First-principles data

vdW-DF-C09 gives tetragonal CaHgGe (P4/nmm) (remark: doubtful: it includes the strain energy of another functional's geometry) an E_f of -0.61 eV per atom. PBEsol predicts that Pb4MgS3Se2 (I4mm) has an E_f of -0.66 eV per atom. PBEsol gives Co4SnGe (Pmc21) an E_f of -0.05 eV per atom. RPA@r²SCAN predicts that cubic Ti3GaC (Pm-3m) has an E_f of -0.66 eV per atom.